r²SCAN on HSE06 geometries gives Ag_Al in AlN (charge +1, spin 3/2, about C3v symmetry, nucleus: N with 3 Al at 1.88 to 1.90 Å and 1 Ag at 2.12 Å, 2.12 Å from the atom with the most spin, mean of 3 alike) (remark: in a test radical the isotropic part was over 25% off the all-electron value) an isotropic ¹⁴N hyperfine coupling a of 10.2 MHz and an axial ¹⁴N hyperfine coupling b (A∥ = a + 2b) of 7.13 MHz.
HSE06 gives Al_In–N_O in bixbyite In₂O₃ (Ia3̄, No. 206) (charge 0, spin 1/2, on the In site with 6 O at a mean 2.18 Å, about C1 symmetry, nucleus: N with 1 Al at 2.01 Å and 3 In at 2.16 to 2.47 Å, part of the defect and with the most spin) an isotropic ¹⁴N hyperfine coupling a of 22.4 MHz, an axial ¹⁴N hyperfine coupling b (A∥ = a + 2b) of 36.2 MHz, a quadrupole coupling eQVzz/h of ¹⁴N of 5.48 MHz, a field-gradient asymmetry η of 0.09, a net spin on the atom (in its Voronoi cell) of 0.826 electrons and a net s spin on the atom (in its PAW sphere) of 0.018 electrons.
r²SCAN on HSE06 geometries gives a vanadium-on-boron substitution in BN (F4̄3m, No. 216) (charge 0, spin 1, about Td symmetry, nucleus: N with 3 B at 1.52 Å and 1 V at 1.83 Å, 1.83 Å from the atom with the most spin, mean of 4 alike) (remark: in a test radical the isotropic part was over 25% off the all-electron value) an isotropic ¹⁴N hyperfine coupling a of -2.83 MHz and an axial ¹⁴N hyperfine coupling b (A∥ = a + 2b) of -0.28 MHz.
DD-PBE0 on HSE06 geometries gives N on O's site next to Y on Ti's site in anatase TiO2 (I41/amd) (charge -1, spin 1/2, about C2v symmetry, nucleus: N with 2 Ti at 1.97 Å and 1 Y at 2.34 Å, part of the defect and with the most spin) (remark: this charge is never the stable one) an isotropic ¹⁴N hyperfine coupling a of 16.6 MHz, an axial ¹⁴N hyperfine coupling b (A∥ = a + 2b) of 35.8 MHz, a quadrupole coupling eQVzz/h of ¹⁴N of 5.69 MHz and a net spin on the atom (in its Voronoi cell) of 0.841 electrons.
HSE06 gives P_Si–P_Si in Si₂N₂O (Cmc2₁, No. 36) (charge +1, spin 1/2, about C1 symmetry, nucleus: N with 1 P at 1.67 Å and 2 Si at 1.75 to 1.76 Å, 1.67 Å from the atom with the most spin) (remark: this charge is never the stable one) an isotropic ¹⁴N hyperfine coupling a of 26.1 MHz, an axial ¹⁴N hyperfine coupling b (A∥ = a + 2b) of 4.46 MHz, a quadrupole coupling eQVzz/h of ¹⁴N of -2.86 MHz, a field-gradient asymmetry η of 0.69, a net spin on the atom (in its Voronoi cell) of 0.082 electrons and a net s spin on the atom (in its PAW sphere) of 0.009 electrons.
r²SCAN on HSE06 geometries predicts that Ptᵢ in GaN (charge +3, spin 1/2, about C1 symmetry, nucleus: N with 4 Ga at 1.96 to 2.03 Å and 1 Pt at 2.39 Å, 2.39 Å from the atom with the most spin) (remark: this charge is never the stable one; in a test radical the isotropic part was over 25% off the all-electron value) has an isotropic ¹⁴N hyperfine coupling a of 45.3 MHz and an axial ¹⁴N hyperfine coupling b (A∥ = a + 2b) of 11.4 MHz.
PBEsol on HSE06 geometries predicts that Ga_Al–N_O in α-Al₂O₃ (R3̄c, No. 167) (charge 0, spin 1/2, about C1 symmetry, nucleus: N with 1 Ga at 1.89 Å and 3 Al at 1.89 to 2.03 Å, part of the defect and with the most spin) has an isotropic ¹⁴N hyperfine coupling a of 17.0 MHz, an axial ¹⁴N hyperfine coupling b (A∥ = a + 2b) of 34.5 MHz, a quadrupole coupling eQVzz/h of ¹⁴N of 5.22 MHz and a net spin on the atom (in its Voronoi cell) of 0.731 electrons.
PBEsol on HSE06 geometries predicts that Mg_Zr–N_O in monoclinic ZrO₂ (P2₁/c, No. 14) (charge +2, spin 1/2, on the O site with 3 Zr at a mean 2.09 Å, about C1 symmetry, nucleus: N with 2 O at 1.31 to 1.36 Å, 1 Mg at 2.03 Å and 1 Zr at 2.63 Å, part of the defect and with the most spin) has an isotropic ¹⁴N hyperfine coupling a of 14.1 MHz, an axial ¹⁴N hyperfine coupling b (A∥ = a + 2b) of 29.1 MHz, a quadrupole coupling eQVzz/h of ¹⁴N of 4.67 MHz and a net spin on the atom (in its Voronoi cell) of 0.488 electrons.
HSE06 gives B_Si–Hf_Si in β-Si₃N₄ (P6₃/m, No. 176) (charge 0, spin 1/2, about Cs symmetry, nucleus: N with 1 B at 1.59 Å, 1 Si at 1.76 Å and 1 Hf at 2.04 Å, with the most spin) an isotropic ¹⁴N hyperfine coupling a of 25.6 MHz, an axial ¹⁴N hyperfine coupling b (A∥ = a + 2b) of 34.6 MHz, a quadrupole coupling eQVzz/h of ¹⁴N of 4.42 MHz, a field-gradient asymmetry η of 0.81, a net spin on the atom (in its Voronoi cell) of 0.702 electrons and a net s spin on the atom (in its PAW sphere) of 0.018 electrons.
PBEsol on HSE06 geometries gives N on O's site next to interstitial Li in β-Ga2O3 (C2/m) (charge +1, spin 1/2, on the O site with 3 Ga at a mean 1.87 Å, about C1 symmetry, nucleus: N with 3 Ga at 1.89 to 1.95 Å, part of the defect and with the most spin) an isotropic ¹⁴N hyperfine coupling a of 26.2 MHz, an axial ¹⁴N hyperfine coupling b (A∥ = a + 2b) of 37.5 MHz, a quadrupole coupling eQVzz/h of ¹⁴N of 3.51 MHz and a net spin on the atom (in its Voronoi cell) of 0.803 electrons.